DFT results

SCGO (SrGa3Cr9O19)
functional: r2SCAN+U shifted to the HSE06 gap
RI at 589 nm (polarization ⊥ c): 2.16
refractive index n in the crystallographic c direction at λ = 589 nm: 2.12

orthorhombic Rh2AuZn3 (Cmmm)
functional: r2SCAN meta-GGA
Im ε_inter at ħω = 0.5 eV: 37
Im ε_inter at ħω = 0.75 eV: 34
Im ε_inter at ħω = 1 eV: 32
Im ε_inter at ħω = 1.25 eV: 30
Im ε_inter at ħω = 1.5 eV: 26
Im ε_inter at ħω = 2 eV: 19

rhombohedral V7Zn (R-3m)
functional: r2SCAN meta-GGA
B_0: 135 GPa

tetragonal Zr4TiIn3 (I4/mmm)
functional: r2SCAN meta-GGA
Drude plasma frequency: 2.24 eV
Fermi velocity v_F (rms): 2.26 ×10⁵ m/s
product of electrical resistivity ρ and carrier mean free path λ: 24.1 ×10⁻¹⁶ Ω m²
lowest plasma frequency ω_p: 1.65 eV
plasma frequency along the direction where it is highest: 2.49 eV
resistivity–mean free path product along the best axis: 20.2 ×10⁻¹⁶ Ω m²

BaPd12Ge6 (R-3m)
functional: r2SCAN meta-GGA
orbital-resolved DOS at E_F for Ba 5d (eV⁻¹ per Ba atom): 0.82
orbital-resolved DOS at E_F for Pd 4d (eV⁻¹ per Pd atom): 0.28
orbital-resolved DOS at E_F for Ge 4s (eV⁻¹ per Ge atom): 0.065
orbital-resolved DOS at E_F for Ge 4p (eV⁻¹ per Ge atom): 0.53

LiCa2Rh3 (R-3m)
functional: r2SCAN meta-GGA
average Bader volume of Li: 3.3 Å^3
average Bader volume of Ca: 13.6 Å^3
average Bader volume of Rh: 25.6 Å^3

tetragonal Ca2Ag5Zn2Al (P4/mbm)
functional: r2SCAN meta-GGA
ΔE_f: -0.16 eV/atom

monoclinic Fe3W4N8 (C2/m)
functional: r2SCAN meta-GGA
nearest-neighbour bond length d(Fe–N): 2.03 Å
nearest-neighbour bond length d(W–N): 2.05 Å

LaGaSn (P3m1)
functional: r2SCAN meta-GGA
Re(ε) at 633 nm: 7.9
optical dielectric constant (imaginary part, 633 nm): 19

monoclinic EuHf(AsO4)2 (C2)
functional: r2SCAN meta-GGA
average Bader volume of Eu: 19.5 Å^3
average Bader volume of Hf: 10.0 Å^3
average Bader volume of As: 7.9 Å^3
average Bader volume of O: 16.2 Å^3

tetragonal LuPd5P (P4/mmm)
functional: HSE06 hybrid DFT
calculated band gap: 0.00 eV

monoclinic C11H11NO2 (P2_1)
functional: r2SCAN+rVV10
shear modulus: 6.7 GPa
E: 17.1 GPa
Poisson's ratio ν: 0.28
mass per unit volume: 1.43 g/cm3
bulk modulus B: 13.0 GPa
A^U: 1.2